| formula | space group | theory | result |
|---|---|---|---|
| Zn₂MnTeO₆ | C2/c, no. 15 | r2SCAN+U | rms displacement at 298 K (Zn, a) 0.082 Å; rms displacement at 298 K (Zn, b) 0.083 Å; rms displacement at 298 K (Zn, c) 0.080 Å; rms displacement at 298 K (Mn, a) 0.113 Å; rms displacement at 298 K (Mn, b) 0.071 Å; rms displacement at 298 K (Mn, c) 0.071 Å |
| CuC₄N₂H₄Cl₂ | C2/m, no. 12 | r2SCAN+rVV10 | rms displacement at 298 K (Cl, a) 0.140 Å; rms displacement at 298 K (Cl, b) 0.125 Å; rms displacement at 298 K (Cl, c) 0.139 Å |
| SmSF | P4/nmm, no. 129 | DFT-r2SCAN | rms displacement at 298 K (Sm, c) 0.074 Å; rms displacement at 298 K (Sm, perpendicular to c) 0.067 Å; rms displacement at 298 K (S, c) 0.077 Å; rms displacement at 298 K (S, perpendicular to c) 0.074 Å; rms displacement at 298 K (F, c) 0.084 Å; rms displacement at 298 K (F, perpendicular to c) 0.090 Å |
| Sc₃CuO | Cmcm, no. 63 | DFT-r2SCAN | rms displacement at 298 K (Sc, a) 0.075 Å; rms displacement at 298 K (Sc, b) 0.081 Å; rms displacement at 298 K (Sc, c) 0.078 Å; rms displacement at 298 K (Cu, a) 0.106 Å; rms displacement at 298 K (Cu, b) 0.085 Å; rms displacement at 298 K (Cu, c) 0.093 Å |
| ErScS₃ | Pnma, no. 62 | DFT-r2SCAN | rms displacement at 298 K (Er, a) 0.079 Å; rms displacement at 298 K (Er, b) 0.125 Å; rms displacement at 298 K (Er, c) 0.096 Å; rms displacement at 298 K (Sc, a) 0.081 Å; rms displacement at 298 K (Sc, b) 0.088 Å; rms displacement at 298 K (Sc, c) 0.091 Å |
| BaY₂Ge₃O₁₀ | P2₁/m, no. 11 | DFT-r2SCAN | rms displacement at 298 K (Ba, a) 0.094 Å; rms displacement at 298 K (Ba, b) 0.093 Å; rms displacement at 298 K (Ba, c) 0.089 Å; rms displacement at 298 K (Y, a) 0.078 Å; rms displacement at 298 K (Y, b) 0.078 Å; rms displacement at 298 K (Y, c) 0.072 Å |
| C₃H₄CuN₃S | P2₁/c, no. 14 | r2SCAN+rVV10 | rms displacement at 298 K (N, a) 0.119 Å; rms displacement at 298 K (N, b) 0.123 Å; rms displacement at 298 K (N, c) 0.106 Å; rms displacement at 298 K (H, a) 0.202 Å; rms displacement at 298 K (H, b) 0.217 Å; rms displacement at 298 K (H, c) 0.212 Å |
| Ba₄AgCuO₆ | Cmcm, no. 63 | DFT-r2SCAN | rms displacement at 298 K (Cu, a) 0.072 Å; rms displacement at 298 K (Cu, b) 0.078 Å; rms displacement at 298 K (Cu, c) 0.077 Å; rms displacement at 298 K (O, a) 0.087 Å; rms displacement at 298 K (O, b) 0.104 Å; rms displacement at 298 K (O, c) 0.108 Å |
| ZnNiAlO₄ | C2/c, no. 15 | r2SCAN+U | rms displacement at 298 K (Al, a) 0.060 Å; rms displacement at 298 K (Al, b) 0.060 Å; rms displacement at 298 K (Al, c) 0.058 Å; rms displacement at 298 K (O, a) 0.065 Å; rms displacement at 298 K (O, b) 0.065 Å; rms displacement at 298 K (O, c) 0.065 Å |
| Nd₃RuO₇ | Amm2, no. 38 | DFT-r2SCAN | rms displacement at 298 K (O, a) 0.082 Å; rms displacement at 298 K (O, b) 0.095 Å; rms displacement at 298 K (O, c) 0.127 Å |
| Ag₂ScInS₄ | I4̄, no. 82 | DFT-r2SCAN | rms displacement at 298 K (S, c) 0.146 Å; rms displacement at 298 K (S, perpendicular to c) 0.140 Å |
| Sr₃InCrO₆ | R3̄c, no. 167 | r2SCAN+U | rms displacement at 298 K (O, c) 0.075 Å; rms displacement at 298 K (O, perpendicular to c) 0.082 Å |